Simulation summary

Sc2VSi2 [C2/m, no. 12]
functional: DFT-PBE
formation energy: -0.65 eV per atom

SnSi6CGe6 [R3m, no. 160]
functional: DFT (r2SCAN)
formation energy: 0.25 eV per atom

Ga8Se5S3 [P3m1, no. 156]
functional: MACE-MPA-0+D3(BJ) (machine-learned potential)
remark: without LO-TO splitting
highest zone-center phonon: 328 cm⁻¹

B2AsN [P-4m2]
functional: DFT-PBEsol
calculated band gap: 0.00 eV

Mg2ZrTiO6 [R3, no. 146], +3% biaxial strain in the (11-20) plane, other dimensions held
functional: GLLB-SC
calculated band gap: 5.90 eV

Ti2Cu7 [C2/m, no. 12]
functional: DFT (LDA)
remark: doubtful: it includes the strain energy of another functional's geometry
formation energy: -0.05 eV per atom

CaCo5 [P6/mmm, no. 191], +1.2% shear strain between [11-20] and [1-100]
functional: DFT (r2SCAN)
remark: doubtful: the cells may be in different spin or electronic states, so their differences needn't come from the stated change
magnetic moment: 1.40 μB per atom

Sr2CaRuO6 [I4/m, no. 87]
functional: hybrid DFT (HSE06)
remark: without LO-TO splitting
highest zone-center phonon: 780 cm⁻¹

C6H2Br2N2O [P2_12_12_1, no. 19], at 4 GPa
functional: SOGGA11
calculated band gap: 1.76 eV

C12H10S2 [P21/c]
functional: r²SCAN+D3(BJ)
formation energy: 0.12 eV per atom

Ba3ZrHf2O9 [P4/mmm, no. 123], at 3 GPa
functional: DFT (r2SCAN)
density: 7.752 g/cm³
mean distance to the nearest neighbour: 2.244 Å
mean distance from the Hf site to its 6 nearest neighbours: 2.073 Å

Co2Pt2NiAl [C2/m, no. 12], -1.5% uniaxial strain along [001]
functional: DFT-PBEsol
lattice constant a: 8.229 Å
lattice constant b: 3.720 Å
lattice constant c: 5.137 Å
density: 13.26 g/cm³
mean distance to the nearest neighbour: 2.544 Å
shortest distance from Al to its first shell of neighbours: 2.536 Å